First-principles data

Compound; System; Method; Remark; Base-10 logarithm of the per-site reverse rate constant in s⁻¹ at 300 °C and unit coverages
the reaction Si2H6* → SiH3SiH2* + H* on Si-terminated C54-TiSi2(111) precovered with 5.9 I per nm²; 1.36 nm² cell; harmonic transition-state theory on r2SCAN+rVV10//rev-vdW-DF2; "the same calculation in rev-vdW-DF2 missed its lab check on clean surfaces' barriers; the surface itself rearranges; the layer rearranges into a higher form than its reference, and a lower one may exist; the layer has a lower arrangement that the search missed"; 6.8